{"compound": "K2GaInO4", "space_group": "P2/m", "method": "LDA", "calculated band gap [eV]": 2.6}